DFT results

[transition-state theory on optB88-vdW//r²SCAN+rVV10] amorphous Si3N4 surface with 4.3 NH2 nm⁻² and 4.3 NH nm⁻², reaction Ru(tmm)(CO)3 → Ru(tmm)(CO)2* + CO (Ru(tmm)(CO)3 = tricarbonyl(trimethylenemethane)ruthenium) at a full inhibitor layer of butylamine (bound by BuNH2 → C4H11N*; 1.7 per nm²), in-plane cell area 1.16 nm², pressure of the gas 10 Pa (remark: not checked against measurements; an unconfirmed saddle; its edge-sharing tetrahedra may be unusually reactive; one patch of a glass that a learned potential made; the reference layer relaxed to a lower form; the slab has a lower form; with estimated vibrations): log10 of the site-normalised net rate (s⁻¹) at 150 °C, parallel reactions not considered = -11.0, log10 of the site-normalised net rate (s⁻¹) at 250 °C, parallel reactions not considered = -8.9, log10 of the site-normalised net rate (s⁻¹) at 350 °C, parallel reactions not considered = -7.5
[LAK on r²SCAN geometries] Ga-Zn-O in the amorphous phase (Ga:Zn at. ratio 5:1), Ga atom (neighbours O at 1.88, 1.92, 2.00, 2.01 and 2.02 Å; nearest metal Ga at 2.85 Å; 4.24 Å from the defect) at an O vacancy (charge +1; the missing O was bonded to 3 Ga; nearest metals Ga at 1.6 Å, Ga at 2.7 Å, Ga at 2.8 Å, Ga at 3.1 Å and Ga at 3.4 Å) (remark: not checked against measurements; a learned potential made the glass; the isotropic part lacks core polarization; this form is never the stable one in HSE06): isotropic component of the ⁶⁹Ga hyperfine coupling tensor = 76.7 MHz, smallest-magnitude principal value of the ⁶⁹Ga hyperfine tensor = 73.8 MHz, gallium-69 principal hyperfine parameter A of intermediate magnitude = 73.9 MHz, ⁶⁹Ga hyperfine coupling Azz (largest-magnitude principal value) = 82.3 MHz
[B2GP-PLYP-D3(BJ)//ωB97X-D3(BJ)] gaseous SH, name: sulfanyl radical: EA (adiabatic) = 2.18 eV
[optB88-vdW//rev-vdW-DF2] cyclo[CCHCHCHCH] adsorbed on N-terminated ε-TaN(10-11) (remark: the same calculation in rev-vdW-DF2 missed its lab check): ΔEf [CH4(g)/H2(g) reference] = 3.80 eV
[DFT-HSE06] wurtzite GaN with Be on 4.17% of the cation sites and O on 4.17% of the anion sites, zero external stress, random alloy modelled by one Ga46Be2N46O2 SQS (remark: not checked against measurements): vL along c at constant D = 8.20 km/s
[r²SCAN + transition-state theory with a kT/h prefactor] dangling bond on a Si atom bound to one other Si and two O atoms in the vicinity of the SiO2 interface on (110) Si0.75Ge0.25 pseudomorphic to Si, 1.4 Å into the amorphous SiO2 from interface 1, total charge 0, reaction: Si-H + HF → Si-F + H2 (remark: one path at one site in one model; not checked against measurements): log10(kf/s⁻¹) with zero-point energy correction at 125 °C = -3.7, log10(kf/s⁻¹) with zero-point energy correction at 400 °C = 3.3
[DFT-r2SCAN] rhombohedral perovskite LaAlO3, substitutional Mg on the Al site, charge -1, atom: O with 1 Al at 1.84 Å, 1 Mg at 2.00 Å and 4 La at 2.46 to 2.88 Å, 2.0 Å from the defect: ground-state Bader charge of O = -1.52 e, change in O Bader charge relative to the perfect crystal = 0.03 e
[r²SCAN+rVV10 on rev-vdW-DF2 geometries] bare Ni(111), ordered monolayer of the thiol C4H10S (R-SH → RS* + ½ H2, R = butyl), 3.85 molecules per nm², 1 per cell (remark: not checked against measurements): average reaction energy per adsorbate (uncoated surface and gas as reference, negative = favourable) = -2.08 eV, substrate workfunction (WF) before SAM deposition = 5.01 eV
[PBE0-D3(BJ)//ωB97X-D3(BJ)] gaseous Ru(cod)(CO), name: carbonyl(1,5-cyclooctadiene)ruthenium (remark: not checked against measurements): vertical ionization energy = 6.71 eV, first adiabatic ionization energy = 6.21 eV, vertical electron affinity (VEA) = 0.56 eV, EA (adiabatic) = 0.87 eV, vertical detachment energy of the anion = 1.21 eV
[r²SCAN+rVV10] B/Gd co-substituted wurtzite AlN with cation-site fractions of 4.17% B and 4.17% Gd, zero external stress, random alloy modelled by one Al44B2Gd2N48 SQS (remark: not checked against measurements): unit-cell dimension a = 3.112 Å, c-axis length = 4.982 Å
[RPBE//rev-vdW-DF2] the reaction Ir(C2H4)2(acac)* → Ir(C2H4)(acac)* + C2H4* on Ir(211), acac: acetylacetonate (remark: it probably has a faster way to split; DFT didn't follow the whole path; the top lies below the separated reactants or products): ETS − EIS, with the adsorbed reactant as initial state = -0.04 eV, apparent activation energy relative to the gas-phase reactant = -0.50 eV
[RPBE//r²SCAN+rVV10] clean TiO2-terminated (001) surface of tetragonal SrTiO3, etch step HCl(g) → Cl (on 1 Ti) + H (on 1 O) (HCl splitting its H-Cl bond, starting over Ti and O), cell area 1.21 nm² (remark: not checked against measurements): energy change from the separated reactants to the product = -1.30 eV
[LAK on r²SCAN geometries] non-crystalline InGaZnO4 formed by cooling at 3 kelvin per picosecond, O vacancy holding one H (charge 0; as H on metal; the missing O was bonded to 1 In, 1 Ga and 2 Zn; nearest metals Ga at 1.8 Å, Zn at 2.1 Å, In at 2.4 Å, Zn at 2.5 Å and Ga at 3.5 Å) (remark: not checked against measurements; a learned potential made the glass; it may ionize in a larger cell; this form is never the stable one in HSE06): second-moment width √M2 of the full In, Ga and H ESR hyperfine envelope = 68.0 mT, standard deviation of the complete electron paramagnetic resonance line shape from hyperfine coupling to all indium, gallium and hydrogen nuclei but the single largest contributor = 20.7 mT, spin participation ratio (as a fraction of a cell of about 170 atoms) = 0.043
[r²SCAN + Boltzmann transport with a constant mean free path] LaNi9Si2 [I4_1/amd, #141], r2SCAN-optimized geometry (remark: not checked against measurements): orbital MR (B ⊥ I, Bλ = 100 T nm, three-axis average) = 3.2 %, orbital MR (B ⊥ I, Bλ = 1000 T nm, three-axis average) = 64 %, orbital contribution to the longitudinal magnetoresistance at Bλ = 100 T nm, averaged over x, y and z = 1.2 %, orbital contribution to the longitudinal magnetoresistance at Bλ = 1000 T nm, averaged over x, y and z = 17 %
[DFT-HSE06] Si2N2O [Cmc21], vacancy of O next to a vacancy of O, in its lowest form at each charge (remark: not checked against measurements): defect relaxation volume for q = 0 = -18.1 Å^3, formation energy sensitivity to equibiaxial tensile strain in the (001) plane for the defect with charge 0, ∂E_form/∂ε = 451 meV/%, dE_f/dε (uniaxial stress ∥ [100], tensile ε > 0, q = 0) = 323 meV/%
[HSE06-D3(BJ)//r²SCAN+rVV10] Cu2O(100) surface bearing 5.6 bridging OH groups per nm², representing the native oxide of copper, reaction O-[C4H12NSi]* + MoCl5 → O-MoCl4* + [C4H12NSi]Cl at a full inhibitor layer of bis(dimethylamino)dimethylsilane (bound by SiMe2(NMe2)2 + H* → SiC4H12N* + C2H7N; 1.4 per nm²), less one molecule per cell,, supercell area of 1.43 nm² (remark: not checked against measurements): transition-state energy relative to the separated reactants = 0.27 eV